Calculated properties

With PET-OMAD-S (machine-learned potential), we obtain for a 2D form of germanium monoselenide (GeSe) a minimum optical phonon frequency ω_min at the Γ point (imaginary modes negative) of 73.23 cm-1.
With PBE, we obtain for ordered In₀.₅Al₀.₅As₀.₅Sb₀.₅ [R3m] (-1.5% uniaxial strain along [0001], other dimensions held) a minimum optical phonon frequency ω_min at the Γ point (imaginary modes negative) of 43.48 cm-1.
Calculations on tungsten mononitride (WN) [P6₃/mmc] with PBEsol yield a minimum optical phonon frequency ω_min at the Γ point (imaginary modes negative) of 118.3 cm-1.
Calculations on ordered InSb₀.₂₅As₀.₇₅ [P4̄3m] (+3% biaxial strain in the (001) plane) with PBEsol yield a minimum optical phonon frequency ω_min at the Γ point (imaginary modes negative) of 45.49 cm-1.
Calculations on vanadium disulfide (VS₂) [P3̄m1] with r2SCAN+rVV10 yield a minimum optical phonon frequency ω_min at the Γ point (imaginary modes negative) of 229.5 cm-1.
With PBE, we obtain for K₂HgTiTe₄ [I4̄2m] a minimum optical phonon frequency ω_min at the Γ point (imaginary modes negative) of 30.35 cm-1.
Calculations on trigonal selenium (+3% biaxial strain in the (0001) plane, other dimensions held) with LDA (remark: doubtful: it relaxed to a cell whose proportions differ from the given one's by over 8%) yield a minimum optical phonon frequency ω_min at the Γ point (imaginary modes negative) of 123.4 cm-1.
With SevenNet-l3i5 (machine-learned potential), we obtain for HfTi2Mo3N6 [P3m1] (remark: doubtful: it relaxed to a cell whose proportions differ from the given one's by over 8%) a minimum optical phonon frequency ω_min at the Γ point (imaginary modes negative) of -62.62 cm-1.